RPBE + defect scattering theory gives Nb on Al's site in Al3Sc (Pm-3m) (remark: not checked against measurements) a dρ_0/dc (c → 0) of 26.2 μΩ cm per at.%. PBEsol + defect scattering theory predicts that interstitial C in Al3Ir (P63/mmc) (remark: not checked against measurements; the lattice has imaginary phonons in one or more functionals; may depend on the cell's size; spin-orbit coupling would change it) has a Tr(Δρ0)/(3c) (c → 0) of 35.1 μΩ cm per at.%. r²SCAN + defect scattering theory gives N on Al's site in Al3Hf (I4/mmm) (the 2b Al site, D022 structure) (remark: not checked against measurements) a Tr(Δρ0)/(3c) (c → 0) of 42.2 μΩ cm per at.%, a residual resistivity increase per at.% of defects along [100], dilute limit of 42.0 μΩ cm per at.% and a c-axis residual resistivity per atomic percent in the dilute limit of 42.8 μΩ cm per at.%. LAK + defect scattering theory predicts that oxygen in an interstitial position (Oᵢ) in niobium disilicide (No. 180) (remark: not checked against measurements) has a Tr(Δρ0)/(3c) (c → 0) of 39.2 μΩ cm per at.%. r²SCAN + defect scattering theory predicts that Sb on Si's site in CoSi2 (Fm-3m) (remark: not checked against measurements) has a dρ_0/dc (c → 0) of 0.964 μΩ cm per at.%. RPBE + defect scattering theory gives off-center F on Si's site in TaSi2 (P6222) (remark: not checked against measurements) a Tr(Δρ0)/(3c) (c → 0) of 52.0 μΩ cm per at.%. LAK + defect scattering theory predicts that fluorine in an interstitial position (Fᵢ) in ruthenium monosilicide (No. 221) (remark: not checked against measurements; may not be converged with the cell's size; a host atom left its site as it relaxed) has a dρ_0/dc (c → 0) of 6.69 μΩ cm per at.%. LAK + defect scattering theory gives copper incorporated on the aluminum sublattice (Cu_Al) in titanium trialuminide (No. 139) (the 4d Al site, D022 structure) (remark: not checked against measurements) a Tr(Δρ0)/(3c) (c → 0) of 5.71 μΩ cm per at.%.